Simulation summary

## In-Ga-Zn oxide (amorphous, 1:3:6 metal atomic ratio), Zn atom (bonded to 4 O; 3.90 Å from the defect) at interstitial H (charge +1; as a hydroxyl; nearest metals Ga at 2.4 Å, Zn at 2.6 Å, Zn at 2.6 Å, Ga at 2.8 Å and Zn at 3.1 Å)
r2SCAN meta-GGA results
remark: such values missed their lab check; a learned potential made the glass
⁶⁷Zn NQCC (C_Q): 24.2 MHz
quadrupolar asymmetry: 0.31

## a-InZnO (In:Zn = 1:5), Zn atom (bonded to 4 O at 1.93 to 2.08 Å), defect-free, melt-quenched sample 4
r2SCAN meta-GGA results
remark: such values missed their lab check; a learned potential made the glass; the sign means little, as η is near 1
⁶⁷Zn NQCC (C_Q): 23.6 MHz
quadrupolar asymmetry: 0.93

## amorphous In-Ga-Zn oxide (In:Ga:Zn = 3:1:2), Zn atom (bonded to 4 O; 2.81 Å from the defect) at an O vacancy (charge +2; the missing O was bonded to 2 In, 1 Ga and 1 Zn; nearest metals In at 2.0 Å, Ga at 2.1 Å, In at 2.6 Å, Zn at 2.8 Å and Zn at 3.2 Å)
HSE06 on r2SCAN geometries results
remark: such values missed their lab check; a learned potential made the glass; includes a lasting rearrangement of the glass
⁶⁷Zn NQCC (C_Q): 37.4 MHz

## a-GaZnO (Ga:Zn = 1:2), Zn atom (bonded to 4 O; 3.46 Å from the defect) at an O vacancy (charge +2; the missing O was bonded to 1 Ga and 2 Zn; nearest metals Zn at 1.8 Å, Ga at 1.9 Å, Zn at 2.2 Å, Ga at 3.1 Å and Zn at 3.4 Å)
r2SCAN meta-GGA results
remark: such values missed their lab check; a learned potential made the glass; includes a lasting rearrangement of the glass; the sign means little, as η is near 1
⁶⁷Zn NQCC (C_Q): -13.6 MHz
quadrupolar asymmetry: 0.98

## a-GaZnO (Ga:Zn = 1:1), Zn atom (bonded to 4 O; 3.81 Å from the defect) at an O vacancy (charge +2; the missing O was bonded to 2 Ga and 1 Zn; nearest metals Zn at 1.5 Å, Ga at 2.1 Å, Ga at 2.9 Å, Zn at 3.1 Å and Ga at 3.3 Å)
r2SCAN meta-GGA results
remark: such values missed their lab check; a learned potential made the glass; includes a lasting rearrangement of the glass
⁶⁷Zn NQCC (C_Q): 30.6 MHz
quadrupolar asymmetry: 0.47

## amorphous InGaZnO4 (cooled at 3 K/ps), Zn atom (bonded to 4 O; 3.90 Å from the defect) at an O vacancy (charge 0; the missing O was bonded to 2 In and 2 Zn; nearest metals In at 1.9 Å, In at 1.9 Å, Zn at 2.2 Å, Zn at 2.3 Å and Ga at 3.4 Å)
LAK on r2SCAN geometries results
remark: such values missed their lab check; a learned potential made the glass; the sign means little, as η is near 1
⁶⁷Zn NQCC (C_Q): 15.2 MHz

## amorphous Ga-Zn oxide (Ga:Zn = 1:5), Zn atom (bonded to 4 O; 3.34 Å from the defect) at an O vacancy holding one H (charge +1; as H on metal; the missing O was bonded to 2 Ga and 1 Zn; nearest metals Ga at 1.7 Å, Zn at 2.0 Å, Ga at 2.9 Å, Zn at 3.1 Å and Ga at 3.4 Å)
r2SCAN meta-GGA results
remark: such values missed their lab check; a learned potential made the glass
⁶⁷Zn NQCC (C_Q): -19.4 MHz
quadrupolar asymmetry: 0.86

## In-Ga-Zn oxide (amorphous, 5:1:6 metal atomic ratio), Zn atom (bonded to 5 O at 2.03 to 2.08 Å) (the lower in coupling of 2 such), defect-free, melt-quenched sample 5
r2SCAN meta-GGA results
remark: such values missed their lab check; a learned potential made the glass
⁶⁷Zn NQCC (C_Q): -10.2 MHz
quadrupolar asymmetry: 0.44

## a-InZnO (In:Zn = 2:1), Zn atom (bonded to 5 O; 3.63 Å from the defect) at an O vacancy (charge +2; the missing O was bonded to 4 In; nearest metals In at 2.4 Å, In at 2.4 Å, In at 2.7 Å, In at 2.9 Å and Zn at 3.6 Å)
r2SCAN meta-GGA results
remark: such values missed their lab check; a learned potential made the glass
⁶⁷Zn NQCC (C_Q): 28.9 MHz
quadrupolar asymmetry: 0.29

## amorphous In-Zn oxide (In:Zn = 1:2), Zn atom (bonded to 4 O; 3.96 Å from the defect) at an O vacancy (charge 0; the missing O was bonded to 2 In and 1 Zn; nearest metals Zn at 1.6 Å, In at 1.7 Å, In at 1.8 Å, In at 3.3 Å and Zn at 3.6 Å)
LAK on r2SCAN geometries results
remark: such values missed their lab check; a learned potential made the glass
⁶⁷Zn NQCC (C_Q): 33.9 MHz

## In-Ga-Zn oxide (amorphous, 2:1:3 metal atomic ratio), Zn atom (bonded to 4 O; 2.55 Å from the defect) (the higher in coupling of 2 such) at interstitial H (charge -1; as a hydroxyl; nearest metals Zn at 2.6 Å, Zn at 2.6 Å, In at 2.6 Å, In at 2.8 Å and In at 2.8 Å)
r2SCAN meta-GGA results
remark: such values missed their lab check; a learned potential made the glass; it may ionize in a larger cell; metals trap two of the electrons, and in HSE06 such forms are almost never as stable as charge +1; includes a lasting rearrangement of the glass
⁶⁷Zn NQCC (C_Q): 21.9 MHz
quadrupolar asymmetry: 0.60

## In-Ga-Zn oxide (amorphous, 2:1:2 metal atomic ratio), Zn atom (bonded to 4 O at 1.91 to 2.01 Å), defect-free, melt-quenched sample 6
r2SCAN meta-GGA results
remark: such values missed their lab check; a learned potential made the glass
⁶⁷Zn NQCC (C_Q): 22.6 MHz
quadrupolar asymmetry: 0.85

## a-GaZnO (Ga:Zn = 2:1), Zn atom (bonded to 4 O at 1.94 to 2.02 Å), defect-free, melt-quenched sample 4
HSE06 on r2SCAN geometries results
remark: such values missed their lab check; a learned potential made the glass
⁶⁷Zn NQCC (C_Q): 19.1 MHz

## a-InZnO (In:Zn = 1:1), Zn atom (bonded to 5 O; 3.51 Å from the defect) at interstitial H (charge -1; as a hydroxyl; nearest metals Zn at 2.5 Å, Zn at 2.7 Å, In at 2.8 Å, In at 2.8 Å and In at 3.0 Å)
HSE06 on r2SCAN geometries results
remark: such values missed their lab check; a learned potential made the glass; it may ionize in a larger cell; metals trap two of the electrons, and in HSE06 such forms are almost never as stable as charge +1
⁶⁷Zn NQCC (C_Q): 21.9 MHz

## a-GaZnO (Ga:Zn = 5:1), Zn atom (bonded to 4 O and 1 H; to 5 O without the defect; 2.23 Å from the defect) at interstitial H (charge -1; as H on metal; nearest metals Ga at 1.6 Å, Zn at 2.2 Å, Zn at 2.8 Å, Ga at 2.9 Å and Ga at 3.0 Å)
HSE06 on r2SCAN geometries results
remark: such values missed their lab check; a learned potential made the glass; usually not the lowest form at this charge
⁶⁷Zn NQCC (C_Q): -28.1 MHz

## a-InZnO (In:Zn = 1:3), Zn atom (bonded to 4 O at 1.93 to 2.14 Å), defect-free, melt-quenched sample 7
HSE06 on r2SCAN geometries results
remark: such values missed their lab check; a learned potential made the glass
⁶⁷Zn NQCC (C_Q): 20.9 MHz

## amorphous In-Ga-Zn oxide (In:Ga:Zn = 1:1:4), Zn atom (bonded to 4 O; to 5 O without the defect; 2.74 Å from the defect) at an O vacancy holding one H (charge +1; as H on metal; the missing O was bonded to 2 Ga and 2 Zn; nearest metals Ga at 1.8 Å, Ga at 1.9 Å, Zn at 2.5 Å, Zn at 2.7 Å and Zn at 3.3 Å)
r2SCAN meta-GGA results
remark: such values missed their lab check; a learned potential made the glass; includes a lasting rearrangement of the glass
⁶⁷Zn NQCC (C_Q): 20.8 MHz
quadrupolar asymmetry: 0.74

## amorphous In-Ga-Zn oxide (In:Ga:Zn = 1:2:1), Zn atom (bonded to 3 O; to 4 O without the defect; 2.33 Å from the defect) at an O vacancy (charge +2; the missing O was bonded to 2 Ga and 1 Zn; nearest metals Ga at 1.9 Å, Zn at 2.3 Å, Ga at 2.6 Å, Zn at 3.2 Å and Zn at 3.2 Å)
HSE06 on r2SCAN geometries results
remark: such values missed their lab check; a learned potential made the glass
⁶⁷Zn NQCC (C_Q): 52.3 MHz

## amorphous In-Ga-Zn oxide (In:Ga:Zn = 1:4:1), Zn atom (bonded to 4 O; to 5 O without the defect; 2.20 Å from the defect) at an O vacancy (charge 0; the missing O was bonded to 1 In, 1 Ga and 1 Zn; nearest metals Ga at 1.5 Å, In at 1.6 Å, Zn at 2.2 Å, Ga at 3.3 Å and Ga at 3.6 Å)
LAK on r2SCAN geometries results
remark: such values missed their lab check; a learned potential made the glass
⁶⁷Zn NQCC (C_Q): -9.9 MHz

## In-Ga-Zn oxide (amorphous, 3:2:1 metal atomic ratio), Zn atom (bonded to 4 O at 1.93 to 2.02 Å) (the lower in coupling of 2 such), defect-free, melt-quenched sample 7
r2SCAN meta-GGA results
remark: such values missed their lab check; a learned potential made the glass
⁶⁷Zn NQCC (C_Q): 18.6 MHz
quadrupolar asymmetry: 0.26

## amorphous In-Ga-Zn oxide (In:Ga:Zn = 3:1:1), Zn atom (bonded to 4 O; 2.37 Å from the defect) at interstitial H (charge +1; as a hydroxyl; nearest metals Zn at 2.4 Å, Zn at 2.4 Å, In at 2.7 Å, In at 2.9 Å and Ga at 3.0 Å)
LAK on r2SCAN geometries results
remark: such values missed their lab check; a learned potential made the glass
⁶⁷Zn NQCC (C_Q): 7.1 MHz

## amorphous In-Zn oxide (In:Zn = 5:1), Zn atom (neighbours O at 1.96, 2.03, 2.12 and 2.34 Å; H at 1.72 Å; nearest metal Zn at 2.85 Å; 1.72 Å from the defect) at an O vacancy holding two H (charge 0; as two H on metals; the missing O was bonded to 2 In and 1 Zn; nearest metals Zn at 1.9 Å, In at 2.2 Å, In at 2.4 Å, Zn at 3.2 Å and In at 3.4 Å)
r2SCAN meta-GGA results
remark: such values missed their lab check; a learned potential made the glass; the structure isn't a minimum in HSE06
⁶⁷Zn NQCC (C_Q): -13.0 MHz
quadrupolar asymmetry: 0.83

## In-Ga-Zn oxide (amorphous, 1:1:2 metal atomic ratio), Zn atom (bonded to 4 O; 2.56 Å from the defect) at interstitial H (charge -1; as a hydroxyl; nearest metals Zn at 2.5 Å, Zn at 2.6 Å, Zn at 2.6 Å, Zn at 2.6 Å and In at 2.7 Å)
LAK on r2SCAN geometries results
remark: such values missed their lab check; a learned potential made the glass; it may ionize in a larger cell; metals trap two of the electrons, and in HSE06 such forms are almost never as stable as charge +1; includes a lasting rearrangement of the glass
⁶⁷Zn NQCC (C_Q): 27.6 MHz

## In-Ga-Zn oxide (amorphous, 2:3:1 metal atomic ratio), Zn atom (bonded to 4 O; to 5 O without the defect; 2.63 Å from the defect) at an O vacancy with one H 3.9 Å away (charge -1; as H on metal; the missing O was bonded to 1 In, 2 Ga and 1 Zn; the metals nearest to the vacant site are Zn at 1.5 Å, Ga at 1.8 Å, Ga at 2.1 Å, Zn at 2.6 Å and In at 3.6 Å)
LAK on r2SCAN geometries results
remark: such values missed their lab check; a learned potential made the glass; metals trap two of the electrons, and in HSE06 such forms are almost never as stable as charge +1
⁶⁷Zn NQCC (C_Q): 35.5 MHz